* Ti4Se5S3 in Pm, no. 6: r²SCAN+D3(BJ) mean distance from the Ti site to its 6 nearest neighbours 2.497 Å
* BiIn2TiTe6 in Cm, no. 8: r²SCAN+D3(BJ) mean distance from the Ti site to its 6 nearest neighbours 2.841 Å
* Hf4TiSSe9 in Cm, no. 8: HSE06+D3 mean distance from the Ti site to its 6 nearest neighbours 2.531 Å
* Ti4N5 in C2/m, no. 12: r²SCAN mean distance from the Ti site to its 6 nearest neighbours 2.081 Å
* TiPt3S8 in C2/m, no. 12: rVV10 mean distance from the Ti site to its 6 nearest neighbours 2.465 Å
* Sn2TiS4Se2 in C2/m, no. 12: r²SCAN+D3(BJ) mean distance from the Ti site to its 6 nearest neighbours 2.539 Å
* Ti4Se3S in C2, no. 5: r²SCAN mean distance from the Ti site to its 6 nearest neighbours 2.570 Å
* TiSnS4 in P2/m, no. 10: r²SCAN+rVV10 mean distance from the Ti site to its 6 nearest neighbours 2.458 Å
* VTiSe3Te in Pm, no. 6: r²SCAN+D3(BJ) mean distance from the Ti site to its 6 nearest neighbours 2.608 Å
* NaTiHfTe4 in Cm: r²SCAN mean distance from the Ti site to its 6 nearest neighbours 2.830 Å